Computed values

| compound | space group | case | theory | result |
|---|---|---|---|---|
| hexagonal carbon dioxide | P6_222, #180 | - | LDA | calculated bandgap 6.38 eV |
| orthorhombic MoW2NbS8 | Pmm2, #25 | - | r2SCAN+D3(BJ) | average volume per atom 18.2 A^3/atom |
| monoclinic NbLu2LiO6 | P2_1/c, #14 | - | r²SCAN | average volume per atom 11.6 A^3/atom |
| tetragonal CdBa2H6 | I4/mmm, #139 | - | GGA-PBEsol | average volume per atom 14.2 A^3/atom |
| LaRuC2 | Cmcm | +1.5% shear strain between [001] and [100] | r²SCAN | N(E) within ~0.2 eV of E_F 0.515 states/eV per atom; ΔE vs. the undeformed cell 1.142 meV/atom; shear stress component 1.725 GPa |
| hexagonal molybdenum diphosphide | P6/mmm, #191 | - | MS2 | N(E) within ~0.2 eV of E_F 0.596 states/eV per atom |
| tetragonal InCoFe | I4mm, #107 | - | r²SCAN | calculated bandgap 0.00 eV |
| orthorhombic Zn2CaO3 | Immm, #71 | - | LDA | v_t (polycrystal) 3.442 km s⁻¹; Debye temperature from elastic wave velocities 516.0 K |
| NbCr3CN3 | P3m1 | - | GGA-PBEsol | calculated bandgap 0.00 eV |
| orthorhombic RuTiZrPb3O9 | Amm2, #38 | +2.4% biaxial strain in the (100) plane | HSE | average volume per atom 13.5 A^3/atom |
| tetragonal Nb2BaCu2O7 | I4/mmm, #139 | - | GGA-PBEsol | N(E) within ~0.4 eV of E_F 0.596 states/eV per atom |
| monoclinic AsSeF | P2_1, #4 | - | LDA | average volume per atom 17.7 A^3/atom |